Q: What does HSE06 give for NbMn2 (P63/mmc)?
A: The Nb spin magnetic moment ms is 0.44 μ_B and the Mn spin magnetic moment ms is 3.99 μ_B.

Task: estimate the vdW-DF2 result for C15 NbCo2 (Fd-3m).
Answer: Nb spin magnetic moment ms 0.02 μ_B and Co spin magnetic moment ms 0.20 μ_B

Task: estimate the HSEsol result for C14 Laves phase NbFe2 (#194).
Answer: Nb spin magnetic moment ms 0.51 μ_B and Fe spin magnetic moment ms 3.01 μ_B

Task: estimate the r2SCAN+D3 result for half-Heusler niobium iron antimonide.
Answer: Nb spin magnetic moment ms 0.00 μ_B and Fe spin magnetic moment ms 0.00 μ_B

Q: What does RPBE give for Nb3Au (Pm-3n)?
A: The Nb spin magnetic moment ms is 0.00 μ_B.

Q: What does revTPSS give for A15 triniobium aluminide?
A: The Nb spin magnetic moment ms is 0.00 μ_B.

Q: What does RPBE give for C15 NbCr2 (Fd-3m)?
A: The Nb spin magnetic moment ms is 0.00 μ_B and the Cr spin magnetic moment ms is 0.00 μ_B.